Simulation summary

Within r²SCAN+rVV10, the (111) surface of Cu2Te3 in C2/m is found to have a work function of 4.8 eV.
Within DFT-r2SCAN, Ni4GaGe3(130) surface in Pmc21 (treated as non-magnetic) is found to have a work function of 4.6 eV.
Within DFT-r2SCAN, Ti3PbC2(0001) surface in P63/mmc is found to have a work function of 4.6 eV.
In experiments on Fe2B (I4/mcm), the work function is 3.3 eV. Within DFT-r2SCAN, tetragonal Fe2B(101) surface in I4/mcm is found to have a work function of 4.1 eV.